First-principles data

regular As-As bond with added 2 F near the interface of Al₂O₃ on As-terminated In₀.₅Ga₀.₅As(001), 1.2 Å into the In0.5Ga0.5As from interface 1, the upper As-terminated (001) face of In0.5Ga0.5As against Al2O3 by HISS (remark: one site in one model; the passivant doesn't stay bonded at the defect; the defect moves or rebonds away from this site; includes a wider rearrangement of the stack; not checked against measurements) → binding energy (positive if bound) relative to 2 free F atoms (charge 0 before and after) 9.90 eV, binding energy (positive if bound) relative to 2 free F atoms (Fermi level at the VBM of In0.5Ga0.5As) 9.83 eV, binding energy (positive if bound) relative to 2 free F atoms (Fermi level at mid-gap of In0.5Ga0.5As) 9.90 eV, binding energy (positive if bound) relative to 2 free F atoms (Fermi level at the CBM of In0.5Ga0.5As) 9.90 eV
an O vacancy with added 2 F near the interface of amorphous La2O3 on amorphous SiO2, 1.8 Å into the amorphous La2O3 from interface 1 by HSE06 (remark: one site in one model; the defect moves or rebonds away from this site; a lower structure may be missing; includes a wider rearrangement of the stack; not checked against measurements) → binding energy (positive if bound) relative to 2 free F atoms (charge +2 before and after) 8.64 eV, binding energy (positive if bound) relative to 2 free F atoms (Fermi level at the VBM of amorphous La2O3) 8.64 eV, binding energy (positive if bound) relative to 2 free F atoms (Fermi level at mid-gap of amorphous La2O3) 10.04 eV
complex of one oxygen vacancy and 2 fluorine atoms near the interface of Si₄O₅N₂ on Si(001), 0.6 Å into the Si from interface 2 by HISS (remark: one site in one model; a nearby site is lower; a lower state of another sort isn't counted; not checked against measurements) → binding energy (positive if bound) relative to 2 free F atoms (charge 0 before and after) 9.14 eV, binding energy (positive if bound) relative to 2 free F atoms (Fermi level at the VBM of Si) 9.14 eV, binding energy (positive if bound) relative to 2 free F atoms (Fermi level at mid-gap of Si) 9.14 eV, binding energy (positive if bound) relative to 2 free F atoms (Fermi level at the CBM of Si) 9.14 eV
an O vacancy with added 2 F near the interface of amorphous HfO2 on amorphous SiO2, 2.0 Å into the amorphous HfO2 from interface 1 by HISS (remark: one site in one model; not checked against measurements) → binding energy (positive if bound) relative to 2 free F atoms (charge 0 before and after) 12.35 eV, binding energy (positive if bound) relative to 2 free F atoms (Fermi level at the CBM of amorphous HfO2) 10.53 eV